[r2SCAN+D3(BJ)] KNaLiVTe4 (I-4): effective mass of electrons = 0.87 m₀
[LMBJ] CdZn2Te3 (C2221): effective mass of electrons = 0.15 m₀
[HSE] Cd₂Mg₂TeS₃ (Pm): effective mass of electrons = 0.21 m₀
[r²SCAN] Y₄ZnMgO₈ (F-43m): effective mass of electrons = 0.44 m₀
[GLLB-SC] Ba₃SSe₂ (P-3m1): effective mass of electrons = 0.44 m₀
[r²SCAN] SrNaP (F-43m): effective mass of electrons = 0.24 m₀
[PBEsol+SOC] RhLiS₂ (P-3m1): effective mass of electrons = 0.60 m₀
[r²SCAN] GaBi₂O₄F (C2/m): effective mass of electrons = 0.47 m₀
[mBEEF] Cd2SnSiN4 (I-4): effective mass of electrons = 0.15 m₀
[r2SCAN+D3(BJ)] Sr₄SeSBr₄ (C2/m) (remark: doubtful): effective mass of electrons = 0.76 m₀
[rVV10] NaGaP2Se3S3 (P1): effective mass of electrons = 0.32 m₀
[r²SCAN] GaAuSeS (C2): effective mass of electrons = 0.63 m₀
[GGA-PBEsol] Al₃Ag₂CuS₆ (C2): effective mass of electrons = 0.21 m₀
[PBEsol+D3(BJ)] Na₃Rb₂CsP₂ (R-3m): effective mass of electrons = 0.12 m₀
[r²SCAN] ZnPb₄S₂Te₃ (R3m): effective mass of electrons = 0.61 m₀
[r²SCAN] AlCa₂LiO₄ (I-42m): effective mass of electrons = 0.46 m₀